Simulation summary

[LAK on r²SCAN geometries] amorphous mixed oxide of indium, gallium and zinc in the atomic proportions 5:1:6, Zn atom (bonded to 5 O; 2.61 Å from the defect) at interstitial H (charge +1; as a hydroxyl; nearest metals Zn at 2.4 Å, Ga at 2.6 Å, Zn at 2.6 Å, Zn at 2.7 Å and In at 2.8 Å) (remark: such values missed their lab check; a learned potential made the glass; the sign means little, as η is near 1): ⁶⁷Zn quadrupole coupling constant (C_Q) = -18.2 MHz
[CCSD(T)//ωB97X-D3(BJ)] gas-phase dissociative electron attachment e⁻ + Y(vinyl)3 → Y(vinyl)2⁻ + C2H3 (remark: not checked against measurements): thermochemical threshold E_th(0 K) = 2.64 eV
[r²SCAN molecular dynamics] fluorinated α-phase Al2O3(1-102), 8.2 terminal and 8.2 bridging fluorine atoms per square nanometre, recoil ejection of AlF3 from the surface, 9.952 eV recoil along the outward surface normal applied to AlF3 as a unit, bridging ligands included, 3 Al-O and 4 F-Al surface bonds, Al 1.57 Å beneath the topmost atom, 1.22 nm² supercell, T = 0 K, single MD trajectory (remark: may be off, as the trajectory didn't conserve energy well): E_kin,⊥(AlF3) at t = 12.6 fs = 7.61 eV, E_kin,⊥(AlF3) at t = 24.73 fs = 4.87 eV, E_kin,⊥(AlF3) at t = 42.53 fs = 2.89 eV, E_kin,⊥(AlF3) at t = 62.77 fs = 1.96 eV, E_kin,⊥(AlF3) at t = 89.35 fs = 1.20 eV, E_kin,⊥(AlF3) at t = 121.43 fs = 0.91 eV
[DD-PBE0 on HSE06 geometries] MgO, defect pair of a Li-for-Mg substitution and a B-for-Mg substitution (Li_Mg–B_Mg), charge +1, spin 1/2, about Cs symmetry, nucleus: Mg with 6 O at 2.00 to 2.20 Å, 2.2 Å from the atom with the most spin (remark: HSE06, which gave the structure, may spread the hole too far): ²⁵Mg nuclear quadrupole coupling constant = 5.88 MHz, spin density integrated over the atom's Voronoi cell = 0.009 electrons